Mg3HfTi2Pd6 (space group No. 65) / r²SCAN-L (remark: doubtful: the cell and its end members may not have kept one structure) / mixing energy relative to MgHfPd2 and MgTiPd2 in the P4/mmm structure 0.972 meV atom⁻¹
Mg3Hf2TiPd6 (space group Cmmm) / r²SCAN-L (remark: doubtful: the cell and its end members may not have kept one structure) / mixing energy relative to MgHfPd2 and MgTiPd2 in the P4/mmm structure 1.318 meV atom⁻¹